Calculated properties

The reaction B-N-H* + Ti(NMe2)4 → B-N-Ti(NMe2)3* + HNMe2 (next cycle's ligand exchange; following N-H* + BCl3 → N-BCl2* + HCl and then N-BCl2* + NH3 → N-BCl(NH2)* + HCl and then N-BCl(NH2)* + NH3 → N-B(NH2)2* + HCl; the grafted B is bonded to one NH of the surface) on β-Si₃N₄(0001) surface with 6.0 NH₂/nm² and 6.0 NH/nm² (A_cell = 1.50 nm²) was studied in transition-state theory on rev-vdW-DF2//r2SCAN+rVV10 (remark: r2SCAN+rVV10 missed its lab check on barriers), where its log10 of the rate constant of crossing the barrier in s⁻¹ (from the adsorbed state, 100 °C) equals 5.3, its log10 of the rate constant of crossing the barrier in s⁻¹ (from the adsorbed state, 200 °C) equals 6.7, its log10 of the rate constant of crossing the barrier in s⁻¹ (from the adsorbed state, 300 °C) equals 7.7 and its log10 of the rate constant of crossing the barrier in s⁻¹ (from the adsorbed state, 400 °C) equals 8.3.

Within transition-state theory on ωB97M-V//r2SCAN+rVV10 with a CCSD(T) cluster correction, the etch step (*O)2Si(OH)2 + HF(g) → (*O)2SiF(OH) + H2O(g) (HF replacing OH) on amorphous SiO₂ surface bearing 4.1 OH per square nanometre (initial Si site coordination: 4 O at 1.60/1.63/1.64/1.64 Å, A_cell = 1.45 nm²) (remark: r2SCAN+rVV10 missed its lab check on barriers; one patch of a glass that a learned potential made; one site of one small amorphous model; the surface is metastable, as it has a lower form) is found to have a log10 of the rate constant of crossing the barrier in s⁻¹ (from the adsorbed state, 25 °C) of -7.0, a log10 of the rate constant of crossing the barrier in s⁻¹ (from the adsorbed state, 250 °C) of 1.2 and a log10 of the rate constant of crossing the barrier in s⁻¹ (from the adsorbed state, 600 °C) of 5.5.